{"compound": "ordered Mg0.25Cd0.25Zn0.5S", "space_group": "Amm2", "method": "HSE06", "calculated band gap [eV]": 2.87}
{"compound": "Lu3Se2SF3", "space_group": "R32", "method": "optB86b-vdW", "calculated band gap [eV]": 1.75}